1. Lu1 Pb1 Pd1 (#189): r²SCAN average volume per atom 21.7 Å³/atom
2. Ba2Ag2ZnO2Se2 (Cmce): r2SCAN+rVV10 average volume per atom 20.1 Å³/atom
3. Co2CrTe4 (C2/m): r²SCAN average volume per atom 21.7 Å³/atom
4. Os1 Pt2 Sn3 Zr3 (#189): GGA-PBE average volume per atom 20.0 Å³/atom